Computed values

## Rb2Co2NiS4 (Fmmm), (110) surface, 7.3 Å film
hybrid DFT (HSE06) results
net magnetic moment: 0.37 μB/atom

## WMo2CrN4 (P-6m2)
DFT (PBEsol) results
remark: without LO-TO splitting
highest zone-center phonon frequency: 648 cm-1

## Ge8SSe7 (Cm), Bi substituting for Se (site 1 of 5), 1 in 14
rVV10 results
substitution energy: 1.85 eV

## 1T-titanium(IV) telluride
OFR2 results
density of states within about 0.4 eV of the Fermi level: 0.487 states/eV per atom

## Zr4GaC (P4/mcc)
DFT (r2SCAN) results
density of states within about 0.4 eV of the Fermi level: 0.839 states/eV per atom

## In2Zr9Mg (#123)
SOGGA11 results
density of states within about 0.4 eV of the Fermi level: 0.984 states/eV per atom

## SnGaMg14 (#187), neutral Ga antisite on the Mg site (Ga_Mg) (next to 2 Ga and 10 Mg), 32 atoms per supercell
DFT (r2SCAN) results
mean outward shift of the defect site's first shell of neighbours: -0.036 Å
largest shift of a host atom: 0.093 Å

## AsP3 (#146), As-site Si (Si_As), site fraction 1/18
DFT-LDA results
theoretical widest gap near the Fermi level: 0.853 eV
theoretical gap between filled and empty levels: 0.000 eV